First-principles data

formula  space group  functional  total magnetic moment per atom [Bohr magnetons per atom]
Zr3O  P6322  DFT-r2SCAN  0.0
GaAlCr2O6  R3  DFT-HSE06  0.6
BaPdBN  P4/nmm  DFT-r2SCAN  0.0
Mn2TiO5  Cmc21  DFT-HSE06  0.0